wet-etch step in which aqueous H3O⁺ breaks the Si-F bond of Si(SiH3)3-F (a model cluster for silicon previously etched with a halogen) by acid hydrolysis, with 4 extra explicit water molecules and 1 M etchant, via an associative route by B3LYP-D4/C-PCM (remark: this method missed its lab check; rough, as its top isn't a saddle; probably too high, as the hydronium must stay beside the bond) => free energy difference at 25 °C between the two points that fix the ωB97M-V barrier (upper minus lower) 81.4 kJ mol⁻¹
aqueous reaction of the HF2⁻ ion with WO2(OH)-NHWO2OH (a model cluster for the oxidised surface of tungsten nitride) that breaks the W–N bond, 3 additional explicit H₂O, etchant at 1 mol L⁻¹, path starting with binding of the new group at the metal center by B3LYP-D4/C-PCM (remark: this method missed its lab check; the metal has fewer neighbors than in many solids, so may react far more easily than its film; the metal may hold too few waters; ωB97M-V's barriers on metals are below measured ones; forms with a further bridge, which can be much lower, were left out) => free energy difference at 25 °C between the two points that fix the ωB97M-V barrier (upper minus lower) 18.8 kJ mol⁻¹
Si–N bond cleavage in Si(CH2SiH3)(OH)2-NHSiH3 (a cluster model of SiCN) by aqueous F⁻ in the presence of NH4⁺, associative mechanism, 3 additional explicit waters, preformed etchant complex at 1 mol/L by B3LYP-D4/C-PCM (remark: this method missed its lab check; ωB97M-V's Si-N barriers are far below those from measured etch rates) => free energy difference at 25 °C between the two points that fix the ωB97M-V barrier (upper minus lower) 69.8 kJ mol⁻¹
cleavage of Si-O in Si(CH2CH2CF3)(OH)2-OSiH3 by the HF/H3O⁺ pair in water, Si(CH2CH2CF3)(OH)2-OSiH3 being a cluster model of either a low-k film or a silane monolayer, associative mechanism, 3 additional explicit waters, preformed etchant complex at 1 mol/L by B3LYP-D4/C-PCM (remark: this method missed its lab check) => free energy difference at 25 °C between the two points that fix the ωB97M-V barrier (upper minus lower) 78.4 kJ mol⁻¹
cleavage of Ta-O in TaO(OH)2-OTaO(OH)2 by HOOC-COOH in water, TaO(OH)2-OTaO(OH)2 being a cluster model of Ta2O5, 3 additional explicit H₂O, etchant at 1 mol L⁻¹, path starting with binding of the new group at the metal center by B3LYP-D4/C-PCM (remark: this method missed its lab check; the metal has fewer neighbors than in many solids, so may react far more easily than its film; the metal may hold too few waters; ωB97M-V's barriers on metals are below measured ones; forms with a further bridge, which can be much lower, were left out) => free energy difference at 25 °C between the two points that fix the ωB97M-V barrier (upper minus lower) 63.8 kJ mol⁻¹
the aqueous cleavage of the Si-O bond of Si(OSiH3)F2-OSiH3 (a cluster model of SiO2) by F⁻, 6 further explicit waters, etchant at 1 mol/L, associative path by B3LYP-D4/C-PCM (remark: this method missed its lab check) => free energy difference at 25 °C between the two points that fix the ωB97M-V barrier (upper minus lower) 41.4 kJ mol⁻¹
the aqueous cleavage of the Si-N bond of Si(NHSiH3)2(NH2)-NHSiH3 (a cluster model of silicon nitride) by HF with HCl, 3 further explicit waters, etchant at 1 mol/L, its parts already together, associative path by B3LYP-D4/C-PCM (remark: this method missed its lab check; ωB97M-V's Si-N barriers are far below those from measured etch rates) => free energy difference at 25 °C between the two points that fix the ωB97M-V barrier (upper minus lower) 26.6 kJ mol⁻¹
aqueous cleavage of the Si-O bond of Si(SiH3)3-OH (a cluster model of silicon) by OH⁻, with 3 extra explicit water molecules and 1 M etchant, via an associative route by B3LYP-D4/C-PCM (remark: this method missed its lab check) => free energy difference at 25 °C between the two points that fix the ωB97M-V barrier (upper minus lower) 70.3 kJ mol⁻¹
F⁻-induced Ge-Ge bond breaking in Ge(GeH3)(OH)2-GeH3 (a germanium cluster model) in water, with 2 extra explicit water molecules and 1 M etchant, via an associative route by B3LYP-D4/C-PCM (remark: this method missed its lab check; ωB97M-V's barriers for Ge and SiGe are far above those from measured etch rates) => free energy difference at 25 °C between the two points that fix the ωB97M-V barrier (upper minus lower) 113.5 kJ mol⁻¹
the aqueous oxidation of the Si-H bond of Si(OH)3-H by H2O2 with F⁻, 3 further explicit waters, etchant at 1 mol/L, its parts already together, multistep oxidation by B3LYP-D4/C-PCM (remark: this method missed its lab check) => free energy difference at 25 °C between the two points that fix the ωB97M-V barrier (upper minus lower) 83.5 kJ mol⁻¹
the aqueous cleavage of the Ge-Si bond of Ge(SiH3)3-SiH3 (a cluster model of SiGe) by F⁻ with NH4⁺, 3 further explicit waters, etchant at 1 mol/L, its parts already together, direct path with no adduct by B3LYP-D4/C-PCM (remark: this method missed its lab check; a lower path may exist; ωB97M-V's barriers for Ge and SiGe are far above those from measured etch rates) => free energy difference at 25 °C between the two points that fix the ωB97M-V barrier (upper minus lower) 201.9 kJ mol⁻¹
the aqueous cleavage of the Ge-Ge bond of Ge(OGeH3)2(GeH3)-GeH3 (a cluster model of germanium under its native oxide) by water, 3 further explicit waters, in pure water, associative path by B3LYP-D4/C-PCM (remark: this method missed its lab check; ωB97M-V's barriers for Ge and SiGe are far above those from measured etch rates) => free energy difference at 25 °C between the two points that fix the ωB97M-V barrier (upper minus lower) 143.1 kJ mol⁻¹
breaking of the Si-O bond in a cluster model of SiO2, Si(OH)2F-OSiH3, on reaction with H3PO4 in the aqueous phase, 1 explicit waters beyond the reactants, c(etchant) = 1 mol/L, associative by B3LYP-D4/C-PCM (remark: this method missed its lab check) => free energy difference at 25 °C between the two points that fix the ωB97M-V barrier (upper minus lower) 56.4 kJ mol⁻¹
acidic hydrolysis of Si(OH)3-OH at the Si-O bond by H3O⁺ in aqueous solution, 1 explicit waters beyond the reactants, c(etchant) = 1 mol/L, associative by B3LYP-D4/C-PCM (remark: this method missed its lab check; with so few waters the barrier may be far off) => free energy difference at 25 °C between the two points that fix the ωB97M-V barrier (upper minus lower) 66.6 kJ mol⁻¹
aqueous Hf(OH)3-OHf(OH)3 + HF2⁻ reaction (Hf–O cleavage, HfO2 cluster model), 6 additional explicit H₂O, etchant at 1 mol L⁻¹, path starting with binding of the new group at the metal center by B3LYP-D4/C-PCM (remark: this method missed its lab check; the metal has fewer neighbors than in many solids, so may react far more easily than its film; the metal may hold too few waters; ωB97M-V's barriers on metals are below measured ones; forms with a further bridge, which can be much lower, were left out) => free energy difference at 25 °C between the two points that fix the ωB97M-V barrier (upper minus lower) 60.1 kJ mol⁻¹
aqueous Cd(OH)(H2O)2-SeH + OH⁻ reaction (Cd–Se cleavage, CdSe cluster model), microsolvated by 3 additional H2O, c(etchant) = 1 mol/L, bond hydrolysis by B3LYP-D4/C-PCM (remark: this method missed its lab check; the metal has fewer neighbors than in many solids, so may react far more easily than its film; the metal may hold too few waters; ωB97M-V's barriers on metals are below measured ones) => free energy difference at 25 °C between the two points that fix the ωB97M-V barrier (upper minus lower) 62.8 kJ mol⁻¹